{"formula": "tetragonal Zn4CaO5", "sg": "I4/mmm, No. 139", "xc": "rigid-ion Morse (force field)", "B0 [GPa]": 152}